First-principles data

Nb2 O6 Pb1 Sn1 (P4/mmm, No. 123), +2.4% equibiaxial strain in (100), other strain components zero by PBEsol => ⟨dNN⟩ 2.208 angstrom, d_min(Sn–first shell) 2.880 angstrom, distance from Sn to its farthest first-shell neighbor 2.915 angstrom
ordered Si₀.₅Ge₂.₅N₄ (Pm, No. 6), applied [010]–[001] shear of +1.5% by PBE => ⟨dNN⟩ 1.826 angstrom, d_min(Si–first shell) 1.753 angstrom, distance from Si to its farthest first-shell neighbor 1.802 angstrom